{"formula": "gold monochloride", "sg": "Ibam", "xc": "r2SCAN+rVV10", "computed band-gap energy [eV]": 2.13}
{"formula": "lithium barium orthophosphate", "sg": "I-4", "xc": "DD-r2SCANH with spin-orbit coupling", "DD-r²SCANH direct–fundamental gap difference Eg,dir − Eg [eV]": 0.00}
{"formula": "CuSn₃Zr₅", "sg": "P6₃/mcm", "case": "pair: Cu Sn", "xc": "PET-MAD, in a cluster expansion on structures that the potential relaxed and DFT didn't", "cluster-expansion antisite content at 1000 K based on a machine-learning force field [%]": 0.0, "ordering energy from an MLIP-based cluster expansion [meV per atom]": 131}
{"formula": "F₆HgPdRb₂", "sg": "Fm-3m", "xc": "r²SCAN", "average volume per atom [Å3/atom]": 17.3}